First-principles data

Q: What does r2SCAN+rVV10 give for CrHfSe₄ [P2/m]?
A: The net magnetization is 0.20 T and the DOS spin polarization at EF is 49 %.

Q: What does HSE give for Ga₂BiP [I-42d]?
A: The calculated min. direct gap is 0.55 eV, the calculated band gap in the presence of spin-orbit coupling is 0.26 eV and the calculated smallest direct gap including spin–orbit coupling (SOC) is 0.26 eV.